orthorhombic KS$_{3}$Tl (Cmc2$_{1}$) was studied in GW (G₀W₀@HSE06), where its theoretical band gap equals 2.26 eV.
YZrSb2 (R-3m) was studied in DFT-PBEsol, where its density of states within about 0.2 eV of the Fermi level equals 0.529 states/eV per atom, its mean Fermi velocity equals 4.858 10⁵ m/s, its shear modulus (Hill average) equals 41.08 GPa, its Young's modulus (Hill average) equals 105.6 GPa, its elastic constant C11 equals 134.9 GPa and its elastic constant C12 equals 42.42 GPa.
monoclinic AgBr$_{3}$I$_{2}$Tl$_{4}$ (C2/m) was studied in DFT-r2SCAN, where its mean electronic relative permittivity equals 5.051 and its long-wavelength refractive index (mean over directions) equals 2.247.
monoclinic GeMgO$_{8}$P$_{2}$ (C2/m) was studied in DFT-PBEsol, where its lowest optical phonon at the zone centre (negative if imaginary) equals 146.5 cm⁻¹, its mean electronic relative permittivity equals 3.119, its mean lattice thermal conductivity at 300 K equals 8.775 W/(m K), its mean lattice thermal conductivity at 300 K with a single isotope of each element equals 8.883 W/(m K) and its long-wavelength refractive index (mean over directions) equals 1.766.
Ti2CuGe (P4/mmm) (+1% biaxial strain in the (001) plane, other dimensions held) was studied in HSEsol, where its density of states within about 0.2 eV of the Fermi level equals 0.685 states/eV per atom, its mean Fermi velocity equals 3.390 10⁵ m/s, its energy relative to the unstrained cell equals 2.889 meV/atom and its mean in-plane stress, positive in tension equals 3.075 GPa.
Within r2SCAN+SOC, LaAuSe2 (Pnnm) (-3% biaxial strain in the (010) plane) is found to have an energy relative to the unstrained cell of 5.392 meV/atom and a mean in-plane stress, positive in tension of -1.026 GPa.
tetragonal La$_{2}$Mn$_{2}$O$_{3}$Te$_{2}$ (I4/mmm) (-1.6% biaxial strain in the (100) plane) was studied in DFT-r2SCAN, where its energy relative to the unstrained cell equals 4.233 meV/atom and its mean in-plane stress, positive in tension equals -2.147 GPa.
Within r2SCAN+D3(BJ), MgZn4SeS2Te2 (Cm) (remark: doubtful: it includes the strain energy of another functional's geometry) is found to have a formation energy of -0.88 eV per atom.
tetragonal SSr$_{2}$Te (P4/mmm) was studied in DFT-HSE06 (remark: doubtful: it includes the strain energy of another functional's geometry), where its energy of mixing from SrS and SrTe in the Fm-3m structure equals 104.0 meV/atom.
cubic AlRhTaZn (F$\bar{4}$3m) was studied in DFT-PBEsol (remark: without LO-TO splitting), where its highest zone-center phonon frequency equals 264 cm⁻¹.
Within HSEsol+SOC, BaLu2O3 (P-3m1) is found to have a theoretical band gap of 0.00 eV.
Within DFT-PBEsol, rhombohedral Au$_{3}$Cu$_{2}$Sn (R32) is found to have a formation energy of 0.05 eV per atom.